DFT results

According to r²SCAN+rVV10, the band of the Si-O stretch of OH bonded to Hf and Si (one mode per cell) at the reacting site after the step Hf-O-H* + SiMe3(NMe2) → Hf-O-SiMe3* + HNMe2 (earlier: HfCl4 binds at O-H and loses Cl as HCl, then H2O replaces the grafted group's Cl with OH, releasing HCl (three times)) on low-cristobalite SiO₂(101) (single-silanol coverage: 4.9 nm⁻²) (slab model with a cell area of 1.6 nm²) (remark: the product may have lower forms) has a mean length of the stretching bonds of 1.665 Å, a Cartesian force constant between the bond's two atoms (along the bond) of 20.5 eV/Å² and a share of the named motion in the band of 68 %.